- orthorhombic Al₃PAs₂ (space group Imm2), -3% biaxial strain parallel to (001): r²SCAN longest P bond length in the first coordination shell 2.364 Å, out-of-plane strain normal to (001) 2.800 %
- monoclinic Fr₂Na₃Cl₅ (space group C2/m): OFR2 computed E_g 4.59 eV
- hexagonal Ni₃InSn₂ (space group P6/mmm), under biaxial strain of +3% in the (0001) plane, other dimensions fixed: SG4 lowest zone-center optical phonon frequency (negative if imaginary) 83.35 cm^-1
- monoclinic Cs₄IrO₄ (space group C2/m): r2SCANh maximum local spin moment 1.401 Bohr magnetons
- trigonal CsZnAlF₆ (space group P312): SevenNet-l3i5 (machine-learned potential) mean atomic volume 17.7 Å³ per atom
- tetragonal ordered Sr₀.₇₅Ba₀.₂₅S (space group P4/mmm): GGA-PBEsol elastic-constant Debye temperature T_D 308.5 K
- monoclinic Tl₂SnZn₂Te₄ (space group C2/m), at the lattice parameters of Cs₂SnZn₂Te₄: r²SCAN (remark: without LO-TO splitting) highest optical phonon frequency at Γ 174 cm^-1
- rhombohedral LaAgPdIn (space group R3m): PET-OMat-S (machine-learned potential) stiffness matrix element C44 23.80 GPa, ν (Hill average) 0.368, v_L (polycrystal) 3.295 km s⁻¹, isotropic aggregate V_S 1.504 km s⁻¹, elastic-constant Debye temperature T_D 174.9 K
- monoclinic barium metaantimonate (BaSb₂O₆) (space group C2/m): LDA formation energy from the elements -2.13 eV/atom
- tetragonal LaAgMg₅ (space group P4/mmm): HSEsol incompressibility 41 GPa
- Zr2VMn (space group R-3m), on the lattice of Zr2VW: HSE06 computed E_g 0.00 eV
- monoclinic AgGeSiP₃ (space group Cm): HSE06 (remark: doubtful) computed E_g 0.34 eV